Relaxed structures from a DFT study of Ta on Si's site at the 30° Shockley partial in Si (Fd-3m)

They can include metastable forms and reference structures, such as a clean host or a free molecule. Learned potentials proposed many of the starting structures, and made any amorphous part.

The defect in the perfect supercell (Si575Ta, net moment 1 μB), relaxed in r2SCAN:
576
Lattice="20.0042 -18.8602 0 20.0042 18.8602 0 0 0 15.3993" pbc="T T T"
Si 20.006 -16.499 0.003
Si 22.227 -15.715 0.001
Si 15.559 -13.36 0.004
Si 22.226 -13.357 0
Si 17.781 -12.573 0.002
Si 11.113 -10.217 0.003
Si 17.78 -10.215 0
Si 13.335 -9.43 0.002
Si 20.003 -9.429 -0.002
Si 13.336 -7.073 0.001
Si 8.89 -6.287 0.002
Si 15.558 -6.286 -0.001
Si 28.903 -6.249 0.045
Si 8.892 -3.929 0.001
Si 15.56 -3.928 -0.001
Si 28.93 -3.894 0.006
Si 35.582 -3.918 0.011
Si 4.447 -3.143 0.004
Si 11.114 -3.143 0
Si 24.456 -3.143 -0.002
Si 4.447 -0.785 0.003
Si 11.115 -0.785 -0.001
Si 24.455 -0.785 0
Si 31.128 -0.801 0.01
Si 37.791 -0.779 0.008
Si 0.003 0.005 0.006
Si 6.67 0.002 0.001
Si 20.006 0.003 -0.002
Si 26.678 -0.001 0.003
Si 33.343 -0.001 0.009
Si 6.67 2.36 -0.001
Si 13.341 2.357 0
Si 26.676 2.356 0.004
Si 33.342 2.356 0.008
Si 22.229 3.145 0
Si 28.9 3.137 0.005
Si 35.564 3.143 0.005
Si 22.227 5.503 0
Si 28.897 5.496 0.004
Si 24.451 6.287 0.002
Si 31.118 6.285 0.004
Si 24.449 8.645 0.002
Si 17.778 8.653 -0.001
Si 20.002 9.434 0.001
Si 26.672 9.429 0.003
Si 20.005 11.792 0.008
Si 26.672 11.787 0.002
Si 15.505 12.59 0.014
Si 22.228 12.575 0.005
Si 22.229 14.933 0.006
Si 17.791 15.727 0.015
Si 18.893 -15.715 1.928
Si 18.892 -13.358 1.927
Si 25.563 -13.357 1.921
Si 14.447 -12.573 1.928
Si 21.114 -12.572 1.924
Si 14.447 -10.216 1.927
Si 21.115 -10.214 1.923
Si 27.792 -10.212 1.916
Si 10.002 -9.431 1.928
Si 16.669 -9.429 1.925
Si 23.338 -9.428 1.92
Si 10.001 -7.073 1.927
Si 16.67 -7.072 1.924
Si 23.345 -7.071 1.916
Si 30.051 -7.063 1.933
Si 12.224 -6.286 1.925
Si 18.892 -6.285 1.921
Si 25.572 -6.285 1.91
Si 32.271 -6.269 1.869
Si 5.558 -3.929 1.928
Si 12.226 -3.929 1.925
Si 18.895 -3.928 1.922
Si 25.572 -3.927 1.922
Si 32.228 -3.918 1.948
Si 7.781 -3.143 1.926
Si 14.449 -3.143 1.924
Si 21.119 -3.141 1.923
Si 27.794 -3.137 1.929
Si 34.455 -3.14 1.933
Si 1.114 -0.784 1.93
Si 7.781 -0.785 1.925
Si 14.45 -0.785 1.923
Si 21.119 -0.784 1.923
Si 27.791 -0.78 1.931
Si 34.455 -0.784 1.935
Si 3.336 0.002 1.928
Si 10.004 0.003 1.923
Si 16.672 0.004 1.921
Si 23.342 0.001 1.925
Si 30.016 -0.002 1.931
Si 36.676 0.003 1.933
Si 3.335 2.359 1.926
Si 10.005 2.361 1.921
Si 16.671 2.363 1.919
Si 23.341 2.358 1.925
Si 30.009 2.355 1.933
Si 36.675 2.359 1.931
Si 5.558 3.145 1.923
Si 18.894 3.148 1.923
Si 25.564 3.144 1.928
Si 32.23 3.143 1.932
Si 12.226 3.152 1.919
Si 12.229 5.512 1.913
Si 18.893 5.505 1.921
Si 25.562 5.501 1.927
Si 32.229 5.5 1.93
Si 7.781 6.291 1.92
Si 14.44 6.328 1.902
Si 21.116 6.289 1.925
Si 27.786 6.284 1.929
Si 21.115 8.647 1.925
Si 27.784 8.642 1.928
Si 14.42 8.699 1.863
Si 10.009 9.44 1.911
Si 16.657 9.447 1.916
Si 23.338 9.431 1.927
Si 16.66 11.802 1.915
Si 23.339 11.788 1.929
Si 18.887 12.578 1.929
Si 25.562 12.573 1.929
Si 18.899 14.935 1.934
Si 21.12 15.719 1.933
Si 22.227 -13.358 3.849
Si 24.449 -12.572 3.846
Si 17.78 -10.215 3.85
Si 24.451 -10.215 3.844
Si 20.003 -9.428 3.847
Si 26.674 -9.428 3.839
Si 13.335 -7.072 3.85
Si 20.006 -7.071 3.845
Si 26.679 -7.071 3.838
Si 15.558 -6.286 3.848
Si 22.229 -6.284 3.841
Si 28.9 -6.278 3.836
Si 15.561 -3.929 3.848
Si 22.231 -3.927 3.847
Si 11.114 -3.142 3.849
Si 17.784 -3.142 3.847
Si 24.455 -3.143 3.847
Si 11.115 -0.784 3.847
Si 17.784 -0.784 3.845
Si 6.669 0.001 3.85
Si 13.338 0.003 3.846
Si 20.007 0.002 3.848
Si 6.669 2.358 3.848
Si 13.338 2.362 3.842
Si 20.006 2.36 3.847
Si 8.892 3.145 3.845
Si 15.558 3.156 3.838
Si 8.894 5.503 3.842
Si 15.553 5.518 3.826
Si 22.228 5.502 3.85
Si 11.115 6.292 3.839
Si 17.779 6.295 3.843
Si 11.12 8.649 3.834
Si 17.774 8.652 3.837
Si 13.34 9.445 3.821
Si 20 9.434 3.847
Si 13.338 11.801 3.814
Si 15.561 12.579 3.849
Si 20.005 -16.501 3.853
Si 22.227 -15.716 3.85
Si 15.558 -13.358 3.853
Si 17.78 -12.572 3.851
Si 11.113 -10.217 3.853
Si 13.335 -9.43 3.851
Si 8.89 -6.287 3.852
Si 8.892 -3.929 3.851
Si 28.905 -3.921 3.856
Si 35.565 -3.924 3.857
Si 4.448 -3.143 3.854
Si 31.127 -3.134 3.871
Si 4.447 -0.786 3.852
Si 24.454 -0.785 3.85
Si 31.12 -0.779 3.863
Si 37.788 -0.784 3.857
Si 0.001 0.001 3.854
Si 26.676 0.003 3.853
Si 33.344 0.002 3.859
Si 26.674 2.36 3.854
Si 33.341 2.359 3.858
Si 22.23 3.144 3.85
Si 28.898 3.143 3.858
Si 35.564 3.145 3.855
Si 28.896 5.5 3.856
Si 24.451 6.287 3.853
Si 31.118 6.286 3.855
Si 24.45 8.644 3.852
Si 26.673 9.428 3.854
Si 20.003 11.791 3.85
Si 26.672 11.786 3.854
Si 22.227 12.574 3.854
Si 22.23 14.932 3.856
Si 17.783 15.719 3.858
Si 30.024 -7.077 5.746
Si 32.239 -6.281 5.745
Si 14.451 8.646 5.743
Si 18.892 -15.717 5.778
Si 18.891 -13.359 5.776
Si 25.559 -13.36 5.77
Si 14.447 -12.573 5.778
Si 21.114 -12.573 5.773
Si 14.446 -10.216 5.777
Si 21.113 -10.215 5.772
Si 27.784 -10.217 5.765
Si 10.002 -9.431 5.778
Si 16.669 -9.429 5.774
Si 23.336 -9.429 5.768
Si 10.002 -7.073 5.777
Si 16.669 -7.071 5.772
Si 23.334 -7.072 5.767
Si 12.225 -6.287 5.775
Si 18.891 -6.284 5.769
Si 25.555 -6.283 5.757
Si 5.558 -3.93 5.778
Si 12.226 -3.929 5.774
Si 18.896 -3.926 5.773
Si 25.564 -3.925 5.776
Si 32.233 -3.926 5.795
Si 7.78 -3.144 5.776
Si 14.449 -3.143 5.772
Si 21.12 -3.141 5.774
Si 27.785 -3.135 5.775
Si 34.456 -3.141 5.785
Si 1.111 -0.786 5.779
Si 7.78 -0.786 5.774
Si 14.45 -0.785 5.769
Si 21.119 -0.783 5.774
Si 27.787 -0.778 5.78
Si 34.452 -0.784 5.785
Si 3.334 0 5.777
Si 10.003 0 5.772
Si 16.672 0.003 5.768
Si 23.342 0 5.776
Si 30.012 0.001 5.79
Si 36.675 0 5.782
Si 3.333 2.357 5.775
Si 10.003 2.358 5.769
Si 16.671 2.36 5.762
Si 23.341 2.358 5.776
Si 30.008 2.357 5.785
Si 36.674 2.358 5.78
Si 5.556 3.143 5.772
Si 12.226 3.144 5.767
Si 18.894 3.147 5.771
Si 25.564 3.143 5.78
Si 32.23 3.143 5.783
Si 12.228 5.501 5.76
Si 18.892 5.506 5.768
Si 25.562 5.5 5.779
Si 32.229 5.5 5.78
Si 7.778 6.286 5.766
Si 14.45 6.289 5.759
Si 21.115 6.289 5.773
Si 27.786 6.283 5.782
Si 21.112 8.647 5.772
Si 27.784 8.642 5.78
Si 10.002 9.428 5.759
Si 16.672 9.434 5.768
Si 23.336 9.431 5.776
Si 16.67 11.791 5.774
Si 23.335 11.788 5.78
Si 18.892 12.575 5.777
Si 25.56 12.572 5.779
Si 18.892 14.933 5.782
Si 21.116 15.717 5.78
Si 28.852 -6.255 7.617
Si 20.002 -16.504 7.703
Si 22.225 -15.719 7.7
Si 15.557 -13.361 7.703
Si 22.223 -13.361 7.698
Si 17.779 -12.574 7.701
Si 24.445 -12.576 7.694
Si 11.113 -10.218 7.703
Si 17.779 -10.216 7.699
Si 24.443 -10.219 7.694
Si 13.335 -9.43 7.702
Si 20.001 -9.429 7.696
Si 26.667 -9.435 7.688
Si 13.336 -7.072 7.7
Si 19.999 -7.071 7.694
Si 26.645 -7.08 7.69
Si 8.89 -6.288 7.702
Si 15.559 -6.285 7.699
Si 22.219 -6.284 7.691
Si 8.892 -3.93 7.701
Si 15.56 -3.927 7.698
Si 22.231 -3.927 7.7
Si 28.901 -3.9 7.708
Si 35.559 -3.927 7.713
Si 4.444 -3.145 7.703
Si 11.114 -3.144 7.699
Si 17.783 -3.14 7.697
Si 24.456 -3.142 7.704
Si 31.134 -3.148 7.731
Si 4.445 -0.787 7.702
Si 11.115 -0.787 7.697
Si 17.782 -0.781 7.696
Si 24.455 -0.785 7.702
Si 31.121 -0.79 7.717
Si 37.784 -0.787 7.707
Si -0.001 -0.002 7.704
Si 6.668 -0.002 7.699
Si 13.338 -0.003 7.695
Si 20.006 0.003 7.698
Si 26.679 -0.002 7.709
Si 33.343 -0.002 7.712
Si 6.667 2.356 7.697
Si 13.34 2.354 7.689
Si 20.005 2.361 7.697
Si 26.676 2.355 7.706
Si 33.34 2.355 7.708
Si 8.89 3.141 7.694
Si 15.563 3.139 7.689
Si 22.228 3.145 7.7
Si 28.901 3.134 7.715
Si 35.562 3.142 7.706
Si 8.889 5.499 7.69
Si 15.564 5.494 7.68
Si 22.226 5.503 7.699
Si 28.897 5.494 7.708
Si 11.112 6.283 7.684
Si 17.783 6.289 7.695
Si 24.45 6.287 7.703
Si 31.118 6.284 7.706
Si 11.128 8.641 7.676
Si 17.78 8.648 7.695
Si 24.448 8.644 7.702
Si 13.345 9.425 7.669
Si 20.003 9.432 7.699
Si 26.671 9.429 7.703
Si 13.333 11.777 7.661
Si 19.996 11.789 7.706
Si 26.672 11.787 7.703
Si 15.552 12.576 7.698
Si 22.221 12.574 7.706
Si 22.225 14.931 7.705
Si 17.78 15.716 7.708
Si 29.951 -7.027 9.524
Si 18.89 -15.718 9.628
Si 18.889 -13.361 9.626
Si 25.553 -13.364 9.62
Si 14.446 -12.576 9.629
Si 21.111 -12.575 9.623
Si 14.446 -10.218 9.626
Si 21.109 -10.217 9.621
Si 27.763 -10.221 9.622
Si 10.002 -9.431 9.628
Si 16.669 -9.43 9.625
Si 23.33 -9.431 9.617
Si 10.002 -7.073 9.627
Si 16.67 -7.072 9.624
Si 23.323 -7.073 9.615
Si 12.225 -6.286 9.625
Si 18.892 -6.285 9.622
Si 25.54 -6.284 9.612
Si 32.276 -6.281 9.586
Si 5.556 -3.93 9.627
Si 12.226 -3.928 9.624
Si 18.894 -3.927 9.623
Si 25.571 -3.928 9.63
Si 7.779 -3.145 9.625
Si 14.449 -3.142 9.623
Si 21.117 -3.141 9.624
Si 27.799 -3.148 9.65
Si 34.45 -3.147 9.641
Si 1.108 -0.788 9.629
Si 7.779 -0.788 9.624
Si 14.45 -0.784 9.622
Si 21.118 -0.783 9.624
Si 27.794 -0.79 9.635
Si 34.451 -0.789 9.639
Si 3.332 -0.003 9.626
Si 10.002 -0.004 9.622
Si 16.672 0.004 9.622
Si 23.341 0.001 9.626
Si 36.673 -0.002 9.633
Si 30.013 2.336 9.641
Si 3.331 2.354 9.625
Si 10.001 2.353 9.618
Si 16.671 2.363 9.621
Si 23.34 2.359 9.626
Si 36.672 2.355 9.631
Si 5.554 3.139 9.622
Si 12.227 3.131 9.616
Si 18.894 3.147 9.623
Si 25.563 3.143 9.629
Si 32.23 3.137 9.635
Si 12.239 5.487 9.594
Si 18.892 5.504 9.623
Si 25.562 5.5 9.628
Si 32.229 5.495 9.631
Si 7.773 6.281 9.613
Si 14.459 6.272 9.606
Si 21.115 6.289 9.625
Si 27.785 6.284 9.63
Si 14.449 8.622 9.586
Si 21.113 8.646 9.626
Si 27.784 8.642 9.628
Si 9.98 9.399 9.579
Si 16.665 9.426 9.623
Si 23.337 9.43 9.627
Si 16.648 11.784 9.629
Si 23.335 11.788 9.629
Si 18.879 12.573 9.633
Si 25.559 12.572 9.628
Si 18.886 14.931 9.635
Si 21.111 15.714 9.631
Si 32.226 -3.933 9.676
Si 30.024 -0.03 9.659
Si 22.221 -13.362 11.548
Si 24.443 -12.579 11.546
Si 17.779 -10.217 11.549
Si 24.434 -10.222 11.543
Si 20.001 -9.43 11.548
Si 26.651 -9.438 11.541
Si 20.003 -7.072 11.548
Si 26.643 -7.087 11.525
Si 15.559 -6.286 11.549
Si 22.225 -6.285 11.547
Si 15.56 -3.928 11.548
Si 22.23 -3.928 11.549
Si 11.114 -3.143 11.549
Si 17.783 -3.141 11.548
Si 11.115 -0.785 11.548
Si 17.783 -0.783 11.547
Si 6.667 -0.005 11.549
Si 13.338 0.001 11.547
Si 20.006 0.002 11.548
Si 6.662 2.351 11.548
Si 13.34 2.36 11.547
Si 20.005 2.36 11.548
Si 8.887 3.129 11.545
Si 15.56 3.152 11.547
Si 8.864 5.486 11.544
Si 15.558 5.512 11.548
Si 11.113 6.19 11.542
Si 17.782 6.292 11.548
Si 11.116 8.523 11.547
Si 13.387 9.418 11.513
Si 20.002 -16.504 11.553
Si 22.224 -15.719 11.55
Si 15.556 -13.364 11.553
Si 17.779 -12.575 11.551
Si 11.113 -10.218 11.552
Si 13.336 -9.431 11.551
Ta 31.13 -7.842 11.566
Si 13.336 -7.073 11.55
Si 8.891 -6.287 11.551
Si 28.84 -6.281 11.564
Si 8.892 -3.929 11.551
Si 28.936 -3.933 11.57
Si 35.551 -3.897 11.585
Si 4.444 -3.146 11.552
Si 24.454 -3.142 11.552
Si 31.135 -0.859 11.583
Si 4.443 -0.788 11.551
Si 24.454 -0.785 11.551
Si 37.784 -0.783 11.56
Si -0.001 -0.001 11.555
Si 26.678 -0.002 11.556
Si 33.338 -0.017 11.569
Si 33.338 2.344 11.559
Si 26.676 2.355 11.554
Si 22.228 3.145 11.55
Si 28.9 3.137 11.558
Si 35.56 3.137 11.557
Si 22.227 5.502 11.55
Si 28.897 5.496 11.554
Si 24.45 6.287 11.552
Si 31.118 6.285 11.554
Si 17.775 8.65 11.552
Si 24.449 8.645 11.552
Si 20 9.432 11.551
Si 26.672 9.429 11.553
Si 19.996 11.79 11.556
Si 26.672 11.787 11.552
Si 13.384 11.856 11.638
Si 15.6 12.609 11.585
Si 22.222 12.573 11.553
Si 22.225 14.931 11.555
Si 17.78 15.721 11.563
Si 31.192 -3.243 11.682
Si 18.892 -15.716 13.478
Si 18.892 -13.359 13.476
Si 25.549 -13.371 13.471
Si 14.447 -12.575 13.478
Si 21.114 -12.573 13.474
Si 14.447 -10.217 13.476
Si 21.113 -10.216 13.473
Si 27.758 -10.241 13.456
Si 10.002 -9.431 13.477
Si 16.669 -9.43 13.475
Si 23.334 -9.429 13.472
Si 29.956 -9.442 13.498
Si 10.002 -7.073 13.476
Si 16.67 -7.072 13.474
Si 23.339 -7.072 13.471
Si 12.225 -6.286 13.475
Si 18.892 -6.285 13.473
Si 25.562 -6.285 13.463
Si 5.557 -3.929 13.477
Si 12.226 -3.929 13.474
Si 18.895 -3.927 13.473
Si 25.571 -3.928 13.473
Si 34.41 -3.162 13.515
Si 7.78 -3.144 13.476
Si 14.449 -3.142 13.473
Si 21.118 -3.142 13.473
Si 27.796 -3.146 13.479
Si 1.11 -0.786 13.48
Si 7.78 -0.786 13.475
Si 14.45 -0.784 13.472
Si 21.118 -0.784 13.473
Si 27.793 -0.788 13.48
Si 34.451 -0.803 13.49
Si 3.332 -0.003 13.477
Si 10.003 0 13.473
Si 16.672 0.004 13.472
Si 23.342 0 13.475
Si 30.021 -0.016 13.483
Si 36.67 -0.003 13.485
Si 30.012 2.344 13.48
Si 3.329 2.353 13.475
Si 10.003 2.359 13.474
Si 16.671 2.362 13.471
Si 23.341 2.358 13.475
Si 36.675 2.354 13.481
Si 5.551 3.135 13.474
Si 12.228 3.14 13.474
Si 18.894 3.147 13.473
Si 25.564 3.143 13.478
Si 32.231 3.139 13.481
Si 12.24 5.499 13.492
Si 18.892 5.505 13.474
Si 25.562 5.5 13.477
Si 32.229 5.497 13.479
Si 7.764 6.27 13.473
Si 14.45 6.315 13.472
Si 21.116 6.289 13.475
Si 27.785 6.284 13.478
Si 21.113 8.647 13.475
Si 27.784 8.642 13.477
Si 14.43 8.681 13.487
Si 16.663 9.44 13.475
Si 23.337 9.431 13.476
Si 16.667 11.797 13.521
Si 23.336 11.789 13.477
Si 18.892 12.578 13.485
Si 25.56 12.573 13.477
Si 18.893 14.936 13.487
Si 21.116 15.717 13.48
Si 30.055 -7.003 13.553
Si 32.294 -4.204 13.593
Si 13.229 12.006 15.194
Si 24.448 -12.572 15.397
Si 24.449 -10.214 15.395
Si 26.675 -9.434 15.39
Si 20.004 -7.072 15.397
Si 26.687 -7.076 15.378
Si 22.227 -6.285 15.395
Si 22.232 -3.927 15.397
Si 31.171 -3.16 15.386
Si 17.783 -3.141 15.397
Si 17.783 -0.783 15.396
Si 13.338 0 15.398
Si 20.006 2.36 15.398
Si 8.894 3.151 15.397
Si 15.559 3.153 15.394
Si 8.897 5.511 15.395
Si 15.557 5.513 15.393
Si 11.117 6.315 15.396
Si 17.781 6.295 15.397
Si 11.142 8.681 15.385
Si 13.315 9.604 15.351
